{"formula": "HfV6Ge6", "sg": "P6/mmm, hexagonal", "case": "W-on-vanadium substitution, 1 of 18 replaced", "xc": "DFT-HSE06", "theoretical energy gap between occupied and unoccupied states [eV]": 0.000}